First-principles data

amorphous Ga-Zn mixed oxide with a molar Ga-to-Zn ratio of 1:1, Zn atom (neighbours O at 1.94, 1.94, 1.96 and 2.06 Å; nearest metal Ga at 2.91 Å; 4.58 Å from the defect) at an O vacancy holding one H (charge 0; as H on metal; the missing O was bonded to 1 Ga and 3 Zn; nearest metals Zn at 1.9 Å, Zn at 2.1 Å, Ga at 2.1 Å, Zn at 3.0 Å and Ga at 3.3 Å)
functional: LAK on r2SCAN geometries
remark: not checked against measurements; a learned potential made the glass; the structure isn't a minimum in HSE06; it may ionize in a larger cell; the isotropic part lacks core polarization; this form is never the stable one in HSE06
⁶⁷Zn isotropic hf coupling: 32.0 MHz
⁶⁷Zn hyperfine coupling A_xx (smallest-magnitude principal value): 31.4 MHz
⁶⁷Zn hyperfine coupling A_yy (intermediate-magnitude principal value): 32.1 MHz
zinc-67 principal hyperfine parameter A of largest magnitude: 32.6 MHz

amorphous Ga-Zn mixed oxide with a molar Ga-to-Zn ratio of 1:5, Zn atom (neighbours O at 1.86 and 1.94 Å; H at 1.65 Å; nearest metal Ga at 2.68 Å; 1.58 Å from the defect) at an O vacancy holding one H (charge 0; as H on metal; the missing O was bonded to 1 Ga and 3 Zn; nearest metals Zn at 1.6 Å, Ga at 1.9 Å, Zn at 2.3 Å, Zn at 2.3 Å and Ga at 3.2 Å)
functional: LAK on r2SCAN geometries
remark: not checked against measurements; a learned potential made the glass; it may ionize in a larger cell; the isotropic part lacks core polarization; this form is never the stable one in HSE06
⁶⁷Zn isotropic hf coupling: -48.0 MHz
⁶⁷Zn hyperfine coupling A_xx (smallest-magnitude principal value): -41.0 MHz
⁶⁷Zn hyperfine coupling A_yy (intermediate-magnitude principal value): -46.8 MHz
zinc-67 principal hyperfine parameter A of largest magnitude: -56.2 MHz

a-In–Ga–Zn–O with cation ratio In:Ga:Zn = 2:3:1, Zn atom (neighbours O at 1.92, 1.99, 2.05 and 2.45 Å; H at 1.72 Å; nearest metal Ga at 2.99 Å; 1.72 Å from the defect) at an O vacancy holding one H (charge 0; as H on metal; the missing O was bonded to 2 In, 1 Ga and 1 Zn; nearest metals In at 2.0 Å, Zn at 2.2 Å, Ga at 2.4 Å, In at 2.9 Å and Ga at 3.5 Å)
functional: HSE06 on r2SCAN geometries
remark: not checked against measurements; a learned potential made the glass; it may ionize in a larger cell; the isotropic part lacks core polarization; this form is never the stable one in HSE06
⁶⁷Zn isotropic hf coupling: 12.1 MHz
⁶⁷Zn hyperfine coupling A_xx (smallest-magnitude principal value): 10.3 MHz
⁶⁷Zn hyperfine coupling A_yy (intermediate-magnitude principal value): 11.1 MHz
zinc-67 principal hyperfine parameter A of largest magnitude: 14.9 MHz

amorphous In-Zn mixed oxide with a molar In-to-Zn ratio of 1:3, Zn atom (neighbours O at 1.97, 2.02, 2.03 and 2.03 Å; nearest metal Zn at 2.69 Å; 2.05 Å from the defect) at an O vacancy holding one H (charge 0; as H on metal; the missing O was bonded to 4 Zn; nearest metals Zn at 1.9 Å, Zn at 2.1 Å, Zn at 2.1 Å, Zn at 2.7 Å and Zn at 3.3 Å)
functional: LAK on r2SCAN geometries
remark: not checked against measurements; a learned potential made the glass; the structure isn't a minimum in HSE06; it may ionize in a larger cell; the isotropic part lacks core polarization; this form is never the stable one in HSE06
⁶⁷Zn isotropic hf coupling: 18.4 MHz
⁶⁷Zn hyperfine coupling A_xx (smallest-magnitude principal value): 17.7 MHz
⁶⁷Zn hyperfine coupling A_yy (intermediate-magnitude principal value): 17.9 MHz
zinc-67 principal hyperfine parameter A of largest magnitude: 19.7 MHz